Calculated properties

crystal  space group  theory  ΔE_mix vs. I-42m Li2CdSiSe4 and I-42m Li2CdSiTe4 [meV atom⁻¹]
Li2CdSiTe2Se2  C2  SCAN  5.086